Computed values

With transition-state theory on optB88-vdW//r²SCAN+rVV10 (no better than guessing on published processes), we obtain for the initial uptake of tetrakis(dimethylamido)zirconium with no inhibitor on clean Cu(111) compared with amorphous HfO$_{2}$ with an OH density of 6.7 nm⁻² (precursor at 10 Pa) (remark: r2SCAN+rVV10 missed its lab check on sticking probabilities; first steps on ideal surfaces, not a film's selectivity; one patch of a glass that a learned potential made; this approach missed its lab check on selectivity; uptake on Cu(111) may be too high; uptake on HfO2 may be too high) a decadic logarithm of the uptake rate ratio r(Cu(111))/r(HfO$_{2}$) at 150 °C of 0.0, a decadic logarithm of the uptake rate ratio r(Cu(111))/r(HfO$_{2}$) at 250 °C of -0.1 and a decadic logarithm of the uptake rate ratio r(Cu(111))/r(HfO$_{2}$) at 350 °C of -0.9.